First-principles data

Task: estimate the r2SCAN result for an O vacancy with added H and Cl near the interface of SiO2 on Si0.75Ge0.25(001) strained to Si (0.3 Å into the Si0.75Ge0.25 from interface 1) (remark: one site in one model; this method missed its lab check).
Answer: r(Si-H) at charge 0 1.506 Å, silicon–hydrogen harmonic stretching wavenumber, charge state 0 2036 cm^-1, anharmonic Si-H stretch wavenumber, charge state 0 1957 cm^-1, harmonic Si-D stretching-mode wavenumber in the 0 charge state 1465 cm^-1 and anharmonic Si-D stretch wavenumber at charge state 0 1423 cm^-1